{"formula": "ZB InAs", "case": "Mg_{In}, charge -1", "xc": "HSE06", "radial distance R of the 4 nearest As atoms from Mg [Å]": 2.60, "Mg–As stretching force constant for the 4 nearest As neighbors [eV/Å²]": 4.0}